DFT results

r2SCAN meta-GGA predicts that KNaGeO₃ [Pna2₁, #33] has an EFG Vzz (K) of 0.73 ×10²¹ V/m², an asymmetry parameter of the electric field gradient at K of 0.91, an abs(CQ) for K of 1.07 MHz, a highest K NQR frequency of 0.601 MHz, an EFG Vzz (Na) of 0.63 ×10²¹ V/m² and an asymmetry parameter of the electric field gradient at Na of 0.74.
r2SCAN meta-GGA predicts that SmOs₂B₂ [Fddd, #70] has an EFG Vzz (B) of -1.38 ×10²¹ V/m², an asymmetry parameter of the electric field gradient at B of 0.63, an abs(CQ) for B of 1.35 MHz and a highest B NQR frequency of 0.719 MHz.
r2SCAN meta-GGA predicts that Li₁₆Ta₂ON₈ [R3̄, #148] has an EFG Vzz (Ta) of 2.56 ×10²¹ V/m², an asymmetry parameter of the electric field gradient at Ta of 0.00, an abs(CQ) for Ta of 197 MHz, a highest Ta NQR frequency of 42.1 MHz, an EFG Vzz (O) of -0.83 ×10²¹ V/m² and an asymmetry parameter of the electric field gradient at O of 0.00.
r2SCAN meta-GGA gives HoRu₄B₄ [I4₁/acd, #142] an EFG Vzz (Ru) of -5.68 ×10²¹ V/m², an asymmetry parameter of the electric field gradient at Ru of 0.87, an abs(CQ) for Ru of 63.2 MHz, a highest Ru NQR frequency of 17.1 MHz, an EFG Vzz (B) of 0.43 ×10²¹ V/m² and an asymmetry parameter of the electric field gradient at B of 0.81.